DFT results

r2SCAN meta-GGA run on rubidium hafnium chloride (R-3) finished: average volume per atom = 29.4 Å3/atom